Crystal  Symmetry  System  Functional  Remark  Result
Pt$_2$YMg  Fm$\bar{3}$m  neutral $\mathrm{Va_{Pt}}$, 32-atom supercell  r2SCAN+D3(BJ)+SOC  -  mean density of states in a window of roughly ±0.4 eV centred on E$_F$ 0.441 states/eV per atom
gallium monosulfide  R$\bar{3}$m  $\mathrm{Co_{Ga}}$, 1 in every 14 substituted  rVV10  -  net spin magnetic moment per cell 2 μB; largest on-site spin moment 1.674 μB
Sn$_3$CdSe$_4$  R$\bar{3}$m  neutral $\mathrm{Va_{Se}}$ (next to 3 Cd and 3 Sn), 32-atom supercell  r²SCAN  -  calculated energy gap between occupied and unoccupied states 0.041 eV
CuYOSe  P4/nmm  $\mathrm{Ni_{Cu}}$, 1 in every 8 substituted  LDA  -  net spin magnetic moment per cell 0.999 μB; largest on-site spin moment 0.573 μB
NbVO$_4$(001) surface  I4$_1$/a  d$_{slab}$ = 7.6 Å  WC  -  WF 4.6 eV
Co$_5$Fe$_9$Mn$_2$  P4/mmm  $\mathrm{Au_{Co}}$ (site 3 of 3), 1 in every 10 substituted  BEEF-vdW  doubtful: it includes the strain energy of another functional's geometry  ΔE$_{sub}$ 1.3 eV
VNaF$_4$(001) surface  P2$_1$/c  d$_{slab}$ = 11.0 Å  HSE06  -  largest on-site spin moment 1.613 μB
Zn$_2$CuRu  C2/m  -  GGA-PBEsol  -  mean density of states in a window of roughly ±0.4 eV centred on E$_F$ 0.544 states/eV per atom
ZrAl$_2$PbO$_6$(10$\bar{1}$0) surface  P$\bar{3}$m1  d$_{slab}$ = 9.0 Å  r²SCAN  -  electron affinity 2.6 eV
AgPSe  Pnma  (100) surface, 18.4 Å film  r²SCAN  -  mean density of states in a window of roughly ±0.2 eV centred on E$_F$ 0.134 states/eV per atom
Zn$_4$CdS$_2$Te$_3$  Cm  -  Stillinger-Weber (force field)  -  lowest ω$_{opt}$(Γ) (< 0 if imaginary) 72.66 cm^-1
IrRb$_4$O$_4$  C2/m  neutral $\mathrm{Va_{O}}$, 36-atom supercell  r2SCAN+rVV10  -  calculated largest energy gap near the Fermi level 0.469 eV; calculated energy gap between occupied and unoccupied states 0.035 eV
CdCs$_2$GeTe$_4$(100) surface  I$\bar{4}$2m  d$_{slab}$ = 18.0 Å  LDA  -  electron affinity 4.3 eV
L12-ordered PtFe$_3$  -  $\mathrm{Zn_{Pt}}$, 25% Zn-doped  HISS  doubtful: the cells may be in different spin or electronic states, so their differences needn't come from the stated change  mean density of states in a window of roughly ±0.4 eV centred on E$_F$ 0.234 states/eV per atom; spin polarisation near the Fermi level -18.68 %; net spin magnetic moment per cell 38.89 μB; largest on-site spin moment 3.301 μB
Ti6Rh7Al16  Fm-3m  V substituting for Ti, 1 in 6  r2SCAN+rVV10+SOC  -  mean density of states in a window of roughly ±0.4 eV centred on E$_F$ 0.447 states/eV per atom
PtCa$_2$P  Amm2  -  r²SCAN  -  formation energy per atom -1.1 eV per atom